Calculated properties

Q: What does PET-MAD scaled to r²SCAN, in a cluster expansion on structures that the potential relaxed and DFT didn't give for ZrTa2C3 (P-3m1) (pair: Ta Zr)?
A: The DFT-scaled disordering temperature from a machine-learning potential's cluster expansion is 320 K, the T for full site disorder (MLIP-based CE, DFT-scaled) is 330 K, the proportion of anti-site defects at 1000 K (MLIP-based CE, DFT-scaled) is 66.7 % and the chemical ordering energy from a cluster expansion fitted to a machine-learning potential and rescaled to DFT is 10 meV per atom.